Simulation summary

HSE06 with independent particles, at 589 nm run on CaO3 (Aea2), wavelength: 589 finished: HSE06 refractive index at 589 nm (for photon energies below the direct gap) = 1.68, Δn at 589 nm (HSE06 bands, for hν < direct Eg) = 0.054
HSE06 with independent particles, at 589 nm run on Mg₂Ge₃O₈ (No. 12), wavelength: 589 finished: HSE06 refractive index at 589 nm (for photon energies below the direct gap) = 1.78, Δn at 589 nm (HSE06 bands, for hν < direct Eg) = 0.052
HSE06 with independent particles, at 589 nm run on SnSrGeO₅ (No. 15), wavelength: 589 finished: HSE06 refractive index at 589 nm (for photon energies below the direct gap) = 1.80, Δn at 589 nm (HSE06 bands, for hν < direct Eg) = 0.036
HSE06 with independent particles, at 589 nm run on rutile titania (No. 136), wavelength: 589 finished: HSE06 refractive index at 589 nm (for photon energies below the direct gap) = 2.44, Δn at 589 nm (HSE06 bands, for hν < direct Eg) = 0.194
HSE06 with independent particles, at 589 nm run on magnesium hafnate (MgHfO₃) (No. 148), wavelength: 589 finished: HSE06 refractive index at 589 nm (for photon energies below the direct gap) = 1.89, Δn at 589 nm (HSE06 bands, for hν < direct Eg) = 0.078
HSE06 with independent particles, at 589 nm run on ScAlN2 (Pna21), wavelength: 589 finished: HSE06 refractive index at 589 nm (for photon energies below the direct gap) = 2.25, Δn at 589 nm (HSE06 bands, for hν < direct Eg) = 0.045